{"formula": "cubic Cu₇AuAg₄Sn₄", "sg": "P4̄3m", "xc": "optB88-vdW", "remark": "doubtful: it includes the strain energy of another functional's geometry", "Cu₂AgSn–Au₂AgSn mixing energy (Fm3̄m endmembers as reference) [meV per atom]": 9.266}
{"formula": "cubic CuAu₃Ag₂Sn₂", "sg": "Pn3̄m", "xc": "DFT-r2SCAN", "remark": "doubtful: the cell and its end members may not have kept one structure", "Cu₂AgSn–Au₂AgSn mixing energy (Fm3̄m endmembers as reference) [meV per atom]": 30.39}